Simulation summary

crystal	case	functional	remark	result
m-hafnium(IV) oxide	Ru$_\text{Hf}$ center, charge +2, spin 1, about C1 symmetry, nucleus: Ru with 7 O at 1.85 to 2.13 Å, part of the defect and with the most spin	HSE06	not checked against measurements	quadrupole coupling eQVzz/h of ¹⁰¹Ru 104 MHz; field-gradient asymmetry η 0.20
elemental silicon-I	Ru$_\text{i}$ center, charge +1, spin 1/2, about D2d symmetry, nucleus: Ru with 10 Si at 2.44 to 2.77 Å, part of the defect and with the most spin	DD-PBE0 on HSE06 geometries	not checked against measurements	quadrupole coupling eQVzz/h of ¹⁰¹Ru -67.3 MHz